Computed values

Crystal & Space group & Case & measured & Functional & Remark & Result \\
\hline
InSbSe₃ & - & neutral Sb-site vacancy in a sheet, 35-atom cell & - & HSE06 & doubtful & workfunction 5.87 eV \\
LaB₂ & #191 & - & - & PBEsol & - & N(E) within ~0.4 eV of EF 0.572 states/eV per atom; G_VRH 79.23 GPa; VRH-averaged elastic modulus E 198.1 GPa; elastic tensor component C11 190.2 GPa; elastic tensor component C12 89.69 GPa; elastic tensor component C13 91.45 GPa \\
SrMgPtGa₂ & #44 & (100) facet, 6.5 Å film & - & HSE03 & - & workfunction 3.42 eV \\
Si5GeSn4 & Imm2 & neutral Sn-on-Si antisite (site 5 of 5), 30-atom cell & - & GW (G0W0 from r2SCAN) & - & computed largest energy gap near the Fermi level 0.597 eV; computed ε(lowest unoccupied) − ε(highest occupied) 0.597 eV \\
LaAu₂ & #74 & (110) facet, 3.9 Å film & - & PBEsol & - & workfunction 3.34 eV \\
LaYPd₂In₄ & #38 & (010) facet, 6.8 Å film & - & PBEsol & - & E_surf 1.19 J m⁻² \\
RbNaHg2Br6 & R-3 & (11-20) surface, 3.6 Å film & - & vdW-DF2 & doubtful: the cells may differ in a second way, such as a distortion that only some of them made, so their differences needn't come from the stated change & ionization energy 6.67 eV \\
MgSc₂Pd₄Sn & #166 & (112̄0) facet, 11.4 Å film & - & WC & doubtful: it includes the strain energy of another functional's geometry & E_surf 1.41 J m⁻² \\
TiNb₂Ga₃ & #10 & - & - & r2SCAN+SOC & - & N(E) within ~0.4 eV of EF 0.447 states/eV per atom \\
ScGaAl & - & (001) surface slab, about 8 Å thick (on the ordered crystal's own axes), with Cd for the outermost Ga & - & PBEsol+SOC & - & computed E_gap 0.00 eV \\
Ti₃In & #225 & neutral In antisite on the Ti site (next to 4 In and 4 Ti), 32-atom cell & - & HSE06 & - & N(E) within ~0.4 eV of EF 0.465 states/eV per atom; spin polarisation in the vicinity of the Fermi level -7.45 %; maximum atom-resolved spin moment 1.729 Bohr magnetons \\
InAuZrTe₃ & - & (010) surface slab, about 8 Å thick (on the ordered crystal's own axes), with Ag for the outermost In & - & HSE12s & - & computed E_gap 0.00 eV \\
BaYCuTe₃ & #63 & substitutional Br on the Te site (6-fold site), 1 in 18 & - & r²SCAN & - & a-axis lattice constant 4.432 Å; lattice parameter b 14.91 Å; lattice parameter c 11.43 Å; mean distance between the dopant and the closest atom 3.071 Å; change in average atomic volume -0.390 % \\
LuZn₁₂ & #12 & substitutional In on the Zn site (10-fold site), 1 in 24 & - & N12 & doubtful: it includes the strain energy of another functional's geometry & substitution energy 0.78 eV \\
Ni₃Al & #194 & (101̄0) facet, 8.7 Å film & - & mTASK & - & magnetic moment per atom 0.33 μB per atom \\
La₂RhAs₂ & #194 & (101̄0) facet, 11.0 Å film & - & HSE06 & doubtful: it includes the strain energy of another functional's geometry & E_surf 1.24 J m⁻² \\
Ti₆CuGa₂ & #189 & (101̄0) facet, 6.3 Å film & - & HSEsol & doubtful: it includes the strain energy of another functional's geometry & E_surf 2.39 J m⁻² \\
chalcopyrite ZnSiAs₂ & - & substitutional Sb on the Zn site, 1 in 16 & undoped ZnSiAs2 (chalcopyrite, I-42d): band gap 1.74 eV (300 K) & HSE06 & - & computed largest energy gap near the Fermi level 0.447 eV; computed ε(lowest unoccupied) − ε(highest occupied) 0.000 eV \\
Pt₂PdIn₄ & #166 & - & - & PET-OMAD-S (machine-learned potential) & - & formation enthalpy -0.41 eV/atom \\
BaSr₃In₂Ga₂O₁₀ & #1 & - & - & MACE-MPA-0 (machine-learned potential) & - & K0 94 GPa \\
MgGa2SeSTe2 & P1 & - & - & LDA & - & me* 0.16 m_e \\
CsRbAuP & #40 & neutral interstitial Cs, 32-atom cell, from the pure elements & - & PBEsol & doubtful & formation energy 1.98 eV \\
SnGeSiO₆ & #149 & (112̄0) facet, 4.8 Å film & - & r²SCAN & - & E_surf 1.55 J m⁻² \\
Rb₂TeBr₄I₂ & #87 & neutral Te-site vacancy, 36-atom cell & - & LDA & - & computed largest energy gap near the Fermi level 0.884 eV; computed ε(lowest unoccupied) − ε(highest occupied) 0.884 eV \\
CdZnS₂ & #33 & (110) facet, 10.3 Å film & - & PBEsol & - & ionization energy 5.91 eV \\
CaCuF₆ & #148 & neutral Ca-site vacancy, 32-atom cell, from the pure elements & - & PBEsol & - & formation energy 12.66 eV \\
MgRh₂Ni & #119 & neutral Rh-site vacancy (site 2 of 2), 32-atom cell & - & r2SCAN+rVV10 & doubtful: the average over energy may be far from the value at the Fermi level itself, and can even change the other way & N(E) within ~0.4 eV of EF 1.004 states/eV per atom \\
Fe5Ni7 & C2/m & - & - & PBEsol & - & magnetic moment per atom 1.44 μB per atom \\
CrAsSe & #198 & neutral Cr-site vacancy, 24-atom cell & - & PBEsol & - & computed largest energy gap near the Fermi level 0.381 eV; computed ε(lowest unoccupied) − ε(highest occupied) 0.381 eV \\
TaW₅Mo₂ & #139 & neutral Ta-site vacancy, 32-atom cell, from the pure elements & - & PET-MAD-S 1.6 (machine-learned potential) & - & formation energy 3.92 eV \\
Ta2Mn & I4/mmm & (001) surface, 9.7 Å film & - & MS-B86bl & - & N(E) within ~0.2 eV of EF 0.933 states/eV per atom \\
FePt₂Au & - & (112̄0) surface slab, about 8 Å thick, with Li for the outermost Au & - & PBEsol & - & workfunction 4.49 eV \\